Calculations on the La2YNi (110) surface (P4mm) (t_film = 4.9 Å) with DFT (r2SCAN) yield a work function Φ of 2.6 eV.
Calculations on the InSnBi (11-20) surface (P3m1) (t_film = 3.4 Å) with HSE12s yield a work function Φ of 4.2 eV.
With DFT (LDA), we obtain for a sheet of Pt3TaTeSe7 (Pm) (2 layers) (remark: doubtful) a work function Φ of 5.0 eV.
Calculations on the (001) surface of PdNiSn4 (P21/c) (10.2 Å film) with DFT (r2SCAN) yield a work function Φ of 4.3 eV.
Calculations on the Ti4In3 (10-11) surface (P63/m) (t_film = 7.8 Å) with vdW-DF3-opt1 yield a work function Φ of 4.1 eV.
Calculations on a two-dimensional structure of ordered LaSe0.5S0.5Te2 (Amm2) (2 layers thick) with DFT (r2SCAN) (remark: doubtful: the differences between the cells may be largely numerical noise or rounding) yield a work function Φ of 5.0 eV.
With WC, we obtain for the (10-10) surface of ScAu5 (P-62m) (8.6 Å film) a work function Φ of 4.8 eV.
Calculations on a film with its surfaces parallel to the (101) planes of SrNi2Ga2 (~12 Å thick, indexed on the ordered crystal's axes, outermost Ga replaced by In) with DFT (r2SCAN) yield a work function Φ of 4.1 eV.